Simulation summary

Task: estimate the GGA-PBEsol result for Sr5O4 (I4/m).
Answer: formation energy -2.41 eV per atom

Task: estimate the rev-vdW-DF2 result for ordered Ta0.75Nb0.25W (Pmmm, #47) (remark: doubtful: it includes the strain energy of another functional's geometry).
Answer: formation energy -0.08 eV per atom

Task: estimate the HSE result for Ir5ZnAl4 (P4/mmm) (remark: doubtful: it includes the strain energy of another functional's geometry).
Answer: formation energy -1.04 eV per atom

Q: What does rVV10 give for a freestanding sheet of Sn2InSbSe5 (Cmc2_1, #36) (1 ML)?
A: The formation energy is -0.23 eV per atom.